LDA predicts that ordered Mo₀.₅W₀.₅S₂ [P6̄m2, no. 187] ((0001)-plane biaxial strain: +1%) has a lowest Γ-point phonon frequency excluding acoustic modes (imaginary reported as negative) of 31.72 1/cm.
PBEsol gives InGaPSb [Pmm2] (+2% biaxial strain in the (001) plane) a lowest Γ-point phonon frequency excluding acoustic modes (imaginary reported as negative) of 53.41 1/cm.
PBEsol gives Ag₂CoAl [P4/mmm, no. 123] (under 2 GPa pressure) a lowest Γ-point phonon frequency excluding acoustic modes (imaginary reported as negative) of 96.92 1/cm.
r²SCAN gives Ag₃CuSn₄ [P3̄m1, no. 164] a lowest Γ-point phonon frequency excluding acoustic modes (imaginary reported as negative) of 48.25 1/cm.
PET-OMat-S (machine-learned potential) gives TaSi₄C₅ [R3m, no. 160] a lowest Γ-point phonon frequency excluding acoustic modes (imaginary reported as negative) of 78.48 1/cm.
r²SCAN gives cristobalite-type GeO₂ [P4₁2₁2, no. 92] a lowest Γ-point phonon frequency excluding acoustic modes (imaginary reported as negative) of 71.92 1/cm.
PBEsol gives IrO2 [P42/mnm] (+0.75% biaxial strain in the (001) plane) a lowest Γ-point phonon frequency excluding acoustic modes (imaginary reported as negative) of 177.0 1/cm.
PBEsol predicts that wurtzite BN (under uniaxial strain of +0.5% in the [0001] direction) has a lowest Γ-point phonon frequency excluding acoustic modes (imaginary reported as negative) of 468.0 1/cm and a mean high-frequency relative permittivity of 4.642. In the lab, unstrained BN (zincblende, F-43m) shows an electronic permittivity of 4.5.
PBE predicts that NiHfO₃ [R3̄, no. 148] has a lowest Γ-point phonon frequency excluding acoustic modes (imaginary reported as negative) of 117.3 1/cm.
PBE gives ordered Mg₀.₅Cd₀.₅Se [R3m, no. 160] a lowest Γ-point phonon frequency excluding acoustic modes (imaginary reported as negative) of 29.21 1/cm.
PBEsol predicts that WO₃ [P4/nmm, no. 129] ((110)-plane biaxial strain: -4.5%) has a lowest Γ-point phonon frequency excluding acoustic modes (imaginary reported as negative) of -329.8 1/cm.
r²SCAN gives rock-salt ZrN (+3% biaxial strain parallel to (001), zero out-of-plane strain) a lowest Γ-point phonon frequency excluding acoustic modes (imaginary reported as negative) of 407.3 1/cm.
MACE-MPA-0 (machine-learned potential) gives SrTiO3 [P4mm] (+1.6% biaxial strain in the (001) plane, other dimensions held) a lowest Γ-point phonon frequency excluding acoustic modes (imaginary reported as negative) of -167.9 1/cm.
MACE-MPA-0+D3(BJ) (machine-learned potential) gives SnGe3Si2N8 [Pm] a lowest Γ-point phonon frequency excluding acoustic modes (imaginary reported as negative) of 87.75 1/cm.
PBE gives GaAl2SbAs2 [P3m1] a lowest Γ-point phonon frequency excluding acoustic modes (imaginary reported as negative) of 48.27 1/cm.
MACE-MPA-0 (machine-learned potential) gives BaPbSn2O6 [I4mm] a lowest Γ-point phonon frequency excluding acoustic modes (imaginary reported as negative) of -59.86 1/cm.